DFT results

C16H12N2O5Pb in C2/c, (0 1 0) slab, terminated by 2 O, with 2 H beneath, from the bulk band edges | r2SCAN+rVV10 | electron affinity (EA): 3.59 eV
Heusler Co2MnGe, (1 1 1) slab, terminated by a half layer of Co, with Mn beneath | r2SCAN | E_vac − E_F: 3.89 eV
Al2CS in P-4m2, B on the C site | r2SCAN with HSE06 band edges | unpaired electron number in the q = +1 state: 2 | unpaired electron number in the q = 0 state: 1
YSc4Zn5 in P4/mmm, (1 1 0) slab, YSc4Zn5-terminated, with YSc4Zn5 beneath | r2SCAN | scalar surface stress ½ Tr f (positive if tensile): 1.2 N/m
monoclinic HfO2 in P21/c, F on the O site next to Al on the Hf site | HSE06 (remark: shallow levels aren't counted) | minimum stable charge: 0 e
Si2N2O, He_i migration, orthorhombic, neutral charge state | RPA+ on r2SCAN's orbitals (remark: this method missed its lab check) | barrier height for migration in the [0 0 1] direction: 0.24 eV
BaZn(CO3)2 in R-3, (0001) slab, terminated by a half layer of Zn, with CO3 beneath | r2SCAN | energy of occupied surface states above the valence band maximum: 0.12 eV | scalar surface stress ½ Tr f (positive if tensile): 1.0 N/m
DyNi2Ga3 in P6/mmm, isolated Mn solute atom | r2SCAN (remark: it replaces Ga; 4f moments left out) | solution energy at the solubility limit: 0.30 eV | ΔV: 0.9 Å³ per solute atom | impurity moment μ_imp: 3.6 μB
Y12Ni6Sn in Im-3, (1 0 0) slab, Ni-terminated, with 4 Y and Y4Ni4Sn beneath | r2SCAN | scalar surface stress ½ Tr f (positive if tensile): 0.6 N/m
HfSe3 in P21/m, self-trapped hole (STH) | r2SCAN+rVV10 (remark: no self-trapped carrier was found) | E_trap: 0.00 eV
Sr2HfGeO6 in P4/mmm, (1 0 0) slab, Sr2O2-terminated, with HfGeO4 beneath, from the bulk band edges | r2SCAN | electron affinity (EA): 1.41 eV
Ag3Sn2Si3P6 in I-43m, Se on the P site | r2SCAN with HSE06 band edges | transition level ε(−/+) measured from the VBM: 0.39 eV | transition level ε(−/+) measured down from the CBM: 0.12 eV
Be2Te7Cl6 in Pnnm, interstitial H, in the growth that favours it most | r2SCAN+rVV10 with HSE06 band edges | charge-state +1 formation energy (E_F at the VB maximum): 0.40 eV | charge-state 0 formation energy (E_F at the VB maximum): 1.38 eV | charge-state -1 formation energy (E_F at the VB maximum): 2.49 eV
Bi2OS2 in P4/nmm, neutral Bi vacancy, site 2c at 0.25 0.25 0.63, Bi-rich | r2SCAN+rVV10 | defect formation energy (no ionic relaxation): 4.12 eV | total magnetic moment change ΔM: 1 μB
CoPSe in Pbca, (1 0 0) slab, PSe-terminated, with Co beneath | r2SCAN | energy of occupied surface states above the valence band maximum: 0.13 eV | empty surface state depth below E_C: 0.21 eV | scalar surface stress ½ Tr f (positive if tensile): -0.3 N/m
Na2HfSi2O7 in P-1, Nb on the Hf site | r2SCAN with HSE06 band edges | emission bandwidth at room temperature for hole capture by a center of charge 0: 0.81 eV
Li5NBr2 in Immm, (1 0 0) slab, Li5NBr2-terminated, with Li5NBr2 beneath | r2SCAN | surface energy γ: 0.50 J/m2
Li5TaO5 in C2/m, Cl on the O site, Wyck. 4i, x/a = 0.16, y/b = 0, z/c = 0.82 | r2SCAN with HSE06 band edges (remark: further charges may be stable) | ZPL for capture of a valence-band hole (initial charge state 0): 4.43 eV | reorganisation energy λ for hole capture by a centre of charge 0: 0.91 eV | mean phonon energy E_ph for capture of a hole by the 0 charge state: 90 meV | HR factor S, lower limit (h⁺ capture, charge state 0): 10.1 | ΔE_b (classical, nonradiative hole capture, q = 0): 3.43 eV | luminescence peak if a centre of charge 0 captures a hole radiatively: 3.53 eV
orthorhombic MgSiN2 in Pna21, interstitial Si | r2SCAN with HSE06 band edges | unpaired electron number in the q = +4 state: 0.00 | unpaired electron number in the q = +2 state: 0.00 | unpaired electron number in the q = +1 state: 1 | unpaired electron number in the q = 0 state: 0.00 | unpaired electron number in the q = -1 state: 1 | unpaired electron number in the q = -2 state: 0.00
ZrGeTe3Se in Cmc21 | r2SCAN+rVV10 | 1L electron affinity: 4.14 eV | layer height h from lowest to highest nucleus: 7.29 Å | interlayer distance in the bulk crystal: 7.83 Å | distance of closest approach between atoms of different layers: 3.54 Å
Ba3Sc2WO9 in P-3m1, (10-10) slab, terminated by a half layer of O, with BaSc beneath | r2SCAN | calculated surface band gap: 2.74 eV
Na2Gd2Ti3O10 in I4/mmm, (001) surface, ending in Na over O | r2SCAN | scalar surface stress ½ Tr f (positive if tensile): 0.6 N/m
PtCuSn2 in P-3m1, (0001) surface, ending in half a plane of Cu over Sn | r2SCAN | out-of-plane displacement of outer copper atoms (positive away from the slab centre): -0.20 Å
TlCdBr3 in Pnma, (101) surface, ending in Tl over Br, Tl, Br, Br and Cd, from the bulk band edges | r2SCAN+rVV10 | electron affinity (EA): 2.00 eV